Computed values

Q: What does r2SCAN0 give for K3AlF6 (space group I4/m)?
A: The theoretical VBM–CBM gap is 9.97 eV.

Task: estimate the DFT-PBEsol result for KGeP (space group P63mc).
Answer: V/N 24.6 A^3/atom

Q: What does DFT (LDA) give for Ni$_{2}$Ir$_{5}$Si$_{2}$Ge$_{2}$ (space group P3m1, No. 156)?
A: The E$_{form}$ is -0.26 eV atom⁻¹.

Q: What does PET-MAD-S 1.6 (machine-learned potential) give for Cu$_{3}$SbTe$_{4}$ (space group C2/m, No. 12)?
A: The minimum optical phonon frequency ω$_{min}$ at the Γ point (imaginary modes negative) is 24.37 1/cm.

Q: What does hybrid DFT (HSE06) give for CoOsCaC$_{2}$ (space group I$\bar{4}$m2, No. 119)?
A: The minimum optical phonon frequency ω$_{min}$ at the Γ point (imaginary modes negative) is 89.35 1/cm.

Task: estimate the AM05 result for CrBaS$_{2}$ (space group P4/nmm, No. 129) (parallel spin configuration).
Answer: electronic density of states near the Fermi level (within about 0.4 eV) 0.264 states/eV per atom, spin polarization around the Fermi energy 43.45 % and largest local spin magnetic moment μ$_{spin}$ 3.196 μ_B

Q: What does hybrid DFT (HSE06) give for ZnFeSc$_{4}$ (space group P4/mmm, No. 123)?
A: The V/N is 19.8 A^3/atom.

Task: estimate the GLLB-SC result for gahnite (Al$_{2}$ZnO$_{4}$) (remark: doubtful).
Answer: m$_{h}$* (harmonic average over directions) 1.055 m₀